Simulation summary

At the DFT-r2SCAN level, RbScO₂ (P6₃/mmc) (+1% strain applied along the [1-100] axis) shows a static dielectric constant of 17.